Calculated properties

Within r2SCAN+rVV10, the band of the antisymmetric N-H stretch of NH2 bonded to Al and Hf (one mode per cell) at the reacting site before the step N-H* + N-Hf(NH2)3* → (N)2Hf(NH2)2* + NH3 (earlier: HfCl4 binds at N-H and loses Cl as HCl, then NH3 replaces the grafted group's Cl with NH2, releasing HCl (three times)) on AlN(10-10) passivated with one NH<sub>2</sub> group on every outermost Al and one H atom on every outermost N (lateral cell size 0.9 nm²) is found to have an avg. bond length (stretching bonds) of 1.018 angstrom and a Cartesian IFC between the bonded atoms in the bond direction of 39.7 eV/Å².
layered hexagonal (held flat) GaN with Ca on 16.7% of the cation sites and Si on 16.7% of the cation sites (clamped to the wurtzite phase's (0001) plane at -2% biaxial strain, one quasi-random Ga32Ca8Si8N48 cell) was studied in r2SCAN+rVV10, where its effective coordination number of Ga equals 3.3, its mean Ga bond length equals 1.892 angstrom, its effective coordination number of Ca equals 4.5, its mean Ca bond length equals 2.325 angstrom, its effective coordination number of Si equals 3.7 and its mean Si bond length equals 1.741 angstrom.
Within r2SCAN, S on As's site in cubic BAs in F-43m (neutral, 1 unpaired electron) is found to have a S–B distance to the 3 nearest B neighbors of 1.96 angstrom, a S–B stretching force constant for the 3 nearest B neighbors of 5.8 eV/Å², a separation between sulfur and its 4th closest neighboring boron atom of 2.58 angstrom and a S–B stretching force constant for the 4th nearest B atom of 0.6 eV/Å².
the reaction SiH<sub>2</sub>Cl<sub>2</sub>* → SiH<sub>2</sub>Cl* + Cl* on Si-terminated NbSi<sub>2</sub>(10-12) precovered with 7.8 CH<sub>3</sub>O per nm² (simulation cell of 1.53 nm² in the surface plane) was studied in RPBE//rev-vdW-DF2 (remark: the surface itself rearranges; the layer rearranges into a higher form than its reference, and a lower one may exist; only an estimate, as no saddle converged; further bonds break past the saddle), where its reverse activation barrier from the separately adsorbed products equals 1.09 eV and its apparent activation barrier, referenced to the gas-phase reactant equals 2.94 eV.
a single interstitial Nb atom in a-Ru<sub>37</sub>Ta<sub>37</sub>N<sub>26</sub> (largest interstitial voids as initial sites, relaxed, arithmetic mean over sites) was studied in RPBE on r2SCAN geometries (remark: the same calculation in r2SCAN missed its lab check; a learned potential made the glass; single hops understate the barrier to diffusion), where its minimum single-hop barrier equals 1.65 eV and its E<sub>sol</sub> at the TS of the minimum-barrier hop (vs. bulk Nb) equals 1.75 eV.
Within r2SCAN + Kubo-Greenwood on PBEsol geometries, amorphous Ta36Si54C10 (melt-quenched, atoms at rest) (remark: this method missed its lab check on glasses; glasses richer in Si come out far too low; some light atoms bonded to each other; a learned potential made the glass) is found to have a zero-temperature resistivity of 179 micro-ohm cm.
A Si atom (bonded to 4 Br) of intact adsorbed SiBr4 on uncovered (0001) face of ruthenium (adsorbate coverage of 0.99 per nm²) was studied in r2SCAN on r2SCAN+rVV10 geometries (remark: at best metastable, as a reacted form is lower), where its atoms-in-molecules (AIM) charge on Si in the ground state equals 2.19 e, its Q<sub>Bader</sub> of Si (final state, incl. core-hole charge) equals 0.92 e and its Bader electrons gained by the adsorbate upon core-hole creation (overestimates the charge transfer) equals 1.14.
Within transition-state theory with Eckart tunneling on ωB97M-V//ωB97X-D3(BJ), the gas-phase protolysis Co(Me-amd)2 + N2H4 → Co(Me-amd)(NH2NH) + HMe-amd (HMe-amd: N,N'-dimethylacetamidine, Me-amd: N,N'-dimethylacetamidinate) (remark: this method missed its lab check on rates; in ωB97M-V at 300 °C it's limited by the products' separation, so only an upper bound; a ground state's spin is unsure; overstated, as the saddle lies below the reactants) is found to have a log₁₀ of the second-order rate constant (cm³ molecule⁻¹ s⁻¹) in the infinite-pressure limit at 100 °C of -18.2, a log₁₀ of the second-order rate constant (cm³ molecule⁻¹ s⁻¹) in the infinite-pressure limit at 200 °C of -15.8, a log₁₀ of the second-order rate constant (cm³ molecule⁻¹ s⁻¹) in the infinite-pressure limit at 300 °C of -14.2 and a log₁₀ of the second-order rate constant (cm³ molecule⁻¹ s⁻¹) in the infinite-pressure limit at 400 °C of -13.2.
A Cl atom (in Cl5Si2; bonded to Si, and to Cu of the surface; Cl-Si 2.17 Å, Cl-surface Cu 2.55 Å) of reacted Si2Cl6 (split into Cl5Si2 (on Cu) and Cl (on Cu)) on bare Cu(100) (coverage 0.99 per nm²) was studied in r2SCAN ΔSCF on r2SCAN+rVV10 geometries (remark: its lab check passed, but had no case like this; other products may be lower), where its BE(Cl 2p3/2) relative to the Fermi edge with single-line experimental calibration equals 199.17 eV.
Si<sub>3</sub>H<sub>8</sub>* → SiH<sub>3</sub>SiHSiH<sub>3</sub>* + H* on Br-precovered, Si-terminated Mo<sub>3</sub>Si(110) (7.4 Br/nm²) (simulation cell of 1.35 nm² in the surface plane) was studied in harmonic transition-state theory on rev-vdW-DF2 (remark: this method missed its lab check on clean surfaces' barriers; the saddle has no imaginary mode on a rigid slab), where its log10 of the reactive sticking coefficient at 300 °C, neglecting site blocking by the layer equals -11.7.
A free-standing (100) nanofilm (thickness 1.24 nm) of Nb<sub>3</sub>Al (triniobium aluminide) in Pm-3n, cubic (9-layer slab, Al/Nb-terminated on both sides, transport along the lower-conductivity in-plane <100> direction at 300 K) was studied in PBEsol + non-self-consistent spin-orbit coupling on rescaled r2SCAN geometries (remark: not checked against measurements; functionals differ widely on its moments), where its ballistic conductance per unit width at E − E<sub>F</sub> = -0.2 eV equals 8.57 G₀/nm, its ballistic conductance per unit width at E − E<sub>F</sub> = -0.1 eV equals 8.60 G₀/nm, its ballistic conductance per unit width at E − E<sub>F</sub> = +0.1 eV equals 7.12 G₀/nm and its ballistic conductance per unit width at E − E<sub>F</sub> = +0.2 eV equals 8.63 G₀/nm.
gaseous TaCl(NMe2) (name: chloro(dimethylamido)tantalum) was studied in binary-encounter-Bethe (BEB) theory on G0W0 levels//ωB97X-D3(BJ) (remark: not checked against measurements; a ground state's spin is unsure; spin-contaminated), where its total electron-impact ionization cross section at 50 eV equals 18.0 Å², its total electron-impact ionization cross section at 70 eV equals 18.4 Å², its total electron-impact ionization cross section at 100 eV equals 17.5 Å², its total electron-impact ionization cross section at 200 eV equals 13.5 Å², its total electron-impact ionization cross section at 500 eV equals 7.77 Å² and its total electron-impact ionization cross section at 1000 eV equals 4.67 Å².
An ordered monolayer of the phosphonic acid C7H9O3P (R-PO(OH)2 → RPO3H* + H*, R = benzyl, H* on a surface anion) on bare (-111) surface of the monoclinic polymorph of ZrO<sub>2</sub> (2.25 molecules/nm², 1 per cell) was studied in rev-vdW-DF2 (remark: this kind of calculation missed its lab check; such tilts were far too large; protons moved, so the layer isn't quite the equation's product), where its chain tilt with respect to the substrate normal equals 88 degrees.
A Ga atom (bonded to 5 O; 1.97 Å from the defect) at an O vacancy (charge +2; the missing O was bonded to 1 In, 1 Ga and 1 Zn; nearest metals Ga at 2.0 Å, Zn at 2.3 Å, In at 2.8 Å, Ga at 3.1 Å and Zn at 3.1 Å) in amorphous In-Ga-Zn oxide (In:Ga:Zn = 1:4:1) was studied in LAK on r2SCAN geometries (remark: such values missed their lab check; a learned potential made the glass; includes a lasting rearrangement of the glass), where its ⁷¹Ga C_Q equals 21.8 MHz.
monoclinic (P21/c) HfO2 with La on 3.12% of the cation sites and P on 3.12% of the cation sites (stress-free, one quasi-random Hf30LaPO64 cell) was studied in LDA (remark: not checked against measurements), where its mean high-frequency relative permittivity equals 4.87.
OH<sub>2</sub> at an selenium site in freestanding monolayer 2H-WSe<sub>2</sub> was studied in dielectric-dependent range-separated hybrid r2SCAN (remark: the same atoms are lower as another defect; such values missed their lab check), where its (0/+1) thermodynamic transition level above the valence band edge equals 0.74 eV, its (0/+1) thermodynamic transition level below the conduction band edge equals 1.84 eV and its charge-state transition energy E(+1/0) on the absolute vacuum scale equals -5.03 eV.